r2SCAN on r2SCAN+rVV10 geometries gives a surface Ru atom (bonded to H and 9 Ru, and to As of the adsorbate; 0.1 Å above the adsorbate-free surface's top heavy atom; one of 3 alike) beside reacted AsH3 (split into As (on Ru) and 3 × H (on Ru)) on clean Ru(0001) (coverage 0.99 per nm²) (remark: other products may be lower) a ground-state partial charge on Ru from Bader analysis of 0.00 e and a Bader charge of Ru with the core hole (hole charge included) of -0.30 e.
r2SCAN on r2SCAN+rVV10 geometries predicts that a surface Ru atom (bonded to 6 Al and 4 Ru, and to 2 C and Ni of the adsorbate; 0.2 Å above the adsorbate-free surface's top heavy atom; one of 2 alike) beside intact adsorbed NiCp2 on RuAl(110) (clean surface) (coverage 1.00 per nm²) (remark: partly dissociated, with a bond stretched by over 18%) has a ground-state partial charge on Ru from Bader analysis of -1.35 e and a Bader charge of Ru with the core hole (hole charge included) of -1.27 e.
r2SCAN meta-GGA predicts that an additional ruthenium atom in the amorphous Nb$_2$O$_5$ matrix (charge 0, mean over cells' lowest sites) (remark: a learned potential made the glass) has a Bader charge of Ru of 0.71 e and a total magnetic moment of 0 Bohr magnetons.
r2SCAN meta-GGA gives an additional ruthenium atom in the amorphous Si$_3$N$_4$ matrix (charge +1, mean over cells) (remark: a learned potential made the glass; the guest binds to a flaw of the glass in some cells) a Bader charge of Ru at the start of migration of 0.38 e, a M$_{tot}$ (initial state of migration) of 1 Bohr magnetons, a nearest-neighbour distance of Ru in the initial state of migration of 2.04 angstrom and a network deformation energy of the glass in the initial configuration of the diffusion hop of 2.30 eV.
r2SCAN meta-GGA predicts that amorphous SiBCN with 8% H and one added Ru atom (charge +1, mean over cells) (remark: the glass is a bond-switching model; the guest binds to a flaw of the glass in some cells; charge or spin leaves the guest in some cells) has a Bader charge of Ru at the start of migration of 0.26 e, a M$_{tot}$ (initial state of migration) of 1 Bohr magnetons, a nearest-neighbour distance of Ru in the initial state of migration of 2.04 angstrom and a network deformation energy of the glass in the initial configuration of the diffusion hop of 1.08 eV.
r2SCAN meta-GGA gives an additional ruthenium atom in the amorphous TaC matrix (relaxed from the largest voids, mean over sites) (remark: a learned potential made the glass) a Bader charge of Ru at rest of -0.07 e, a volume enclosed by the zero-flux surfaces around Ru at its equilibrium site of 16.0 Å³, an atomic magnetic moment of Ru at a local energy minimum of 0.0 Bohr magnetons and a nearest-neighbor distance of Ru in the relaxed structure of 2.08 angstrom.
r2SCAN meta-GGA predicts that an extra Ru atom in amorphous Ta75Si25 (relaxed from the largest voids, mean over sites) (remark: a learned potential made the glass) has a Bader charge of Ru at rest of -1.41 e, a volume enclosed by the zero-flux surfaces around Ru at its equilibrium site of 18.2 Å³, an atomic magnetic moment of Ru at a local energy minimum of 0.0 Bohr magnetons and a nearest-neighbor distance of Ru in the relaxed structure of 2.36 angstrom.
r2SCAN meta-GGA predicts that Ru$_\text{Hf}$ in HfN (space group Fm$\bar{3}$m) has a Bader charge on Ru of -0.07 e, an atomic magnetic moment of ruthenium of 0.0 Bohr magnetons, a trace of the relaxation volume tensor of 4.0 Å³, a closest Ru-N contact of 2.04 angstrom and a closest Ru-Hf contact of 2.52 angstrom.
r2SCAN meta-GGA predicts that an extra Ru atom in amorphous Si2N2O (charge 0, mean over cells' lowest sites) (remark: a learned potential made the glass; the guest binds to a flaw of the glass in some cells) has a Bader charge of Ru of -0.09 e and a total magnetic moment of 1.3 Bohr magnetons.
r2SCAN on r2SCAN+rVV10 geometries gives a Ru atom (in H3O4Ru; bonded to 4 O, and to 2 Si and C of the surface) of reacted RuO4 (split into ORu (on C and Si) and 3 × OH (with H from the slab, on Si)) on 4H-SiC(0001), with one H on each top Si atom (coverage 1.02 per nm²) (remark: other products may be lower) a ground-state partial charge on Ru from Bader analysis of 0.66 e, a Bader charge of Ru with the core hole (hole charge included) of 0.61 e and a gain in QTAIM electron population of the adsorbate due to the core hole (exaggerates the charge transfer) of 0.51.
r2SCAN meta-GGA gives an extra Ru atom in porous organosilicate glass (SiCOH) with two methyl groups to three Si (charge +2, mean over cells' lowest sites) (remark: the glass is a bond-switching model) a Bader charge of Ru of 1.22 e and a total magnetic moment of 2 Bohr magnetons.
r2SCAN meta-GGA gives Ru diffusing by the vacancy mechanism in Ir (space group Fm$\bar{3}$m) (on Ir's site, paired with a vacancy of Ir) a QTAIM charge of Ru in the ground-state configuration of 0.38 e, a local magnetic moment on Ru in the most stable configuration of 0.0 Bohr magnetons, a defect-induced volume change upon relaxation, lowest-energy state of -5.9 Å³ and a minimum Ru-Ir distance in the ground state of 2.70 angstrom.